Computed values

We ran HSE06 hybrid DFT on substitutional Zr on the Hf site in Al2CoHf in P4/mmm (1-in-8 replacement) (remark: doubtful) and found that its spin polarization near the Fermi level is -23.99 % and its total spin magnetic moment of the cell is 8.24 μB.